r²SCAN-D4//ωB97X-D3(BJ) run on gaseous Co(acac)(C4H6)⁺, quartet, cation of: (acetylacetonato)(butadiene)cobalt (remark: a ground state's spin is unsure) finished: electronic energy of the doublet relative to the quartet = -0.31 eV
PBE0-D3(BJ)//ωB97X-D3(BJ) run on gaseous MoCl4(NCMe)⁻, quartet, anion of: (acetonitrile)tetrachloromolybdenum finished: electronic energy of the doublet relative to the quartet = 0.25 eV